According to r2SCAN meta-GGA, Ba₃Pd₂S (space group P6₃/mmc, No. 194) has a modulus of rigidity (G) of 15 GPa and an elastic modulus (E) of 40 GPa. At the r2SCAN meta-GGA level, Ti₈NbGa₂SbH₃ (space group P4/mmm, No. 123) shows a modulus of rigidity (G) of 47 GPa and an elastic modulus (E) of 126 GPa. According to r2SCAN meta-GGA, IrGaGe (space group P4mm, No. 99) has a modulus of rigidity (G) of 64 GPa and an elastic modulus (E) of 168 GPa. According to r2SCAN+U, Ac₃Co₂NbO₉ (space group P2₁/c, No. 14) has a modulus of rigidity (G) of 63 GPa and an elastic modulus (E) of 165 GPa.